1. non-crystalline TeO2, reaction Te-O + H2O → Te-OH + H-O of one molecule with one Te-O bond, single typical site: bond length 2.02 Å, Te under attack with 4 O neighbors, departing O with 2 Te neighbors and a bond angle of 119°: r2SCAN+rVV10 (remark: a learned potential made the glass) ZPVE contribution to the reactant-complex energy (w.r.t. the infinitely separated molecule and glass) 0.09 eV